Simulation summary

r2SCAN+rVV10 predicts that Bi3YO4Se2 [Amm2, no. 38] (+0.5% equibiaxial strain in (001)) has a V/N of 18.2 Å3/atom.

r2SCAN+rVV10 gives ordered SnS0.5Te0.5 [R-3m, no. 166] a V/N of 27.7 Å3/atom.